Simulation summary

Fe3Co2 [Fmmm] | PBEsol | lattice constant a: 2.784 Å | lattice constant b: 3.947 Å | lattice constant c: 19.77 Å | density: 8.725 g/cm³ | mean distance to the nearest neighbour: 2.407 Å | shortest distance from Fe to its first shell of neighbours: 2.406 Å